Simulation summary

Mg-Pd-Ga compound MgPdGa [Pnma, No. 62], (100) surface, 5.8 Å slab by DFT-PBEsol → surface energy γ 1.15 J/m²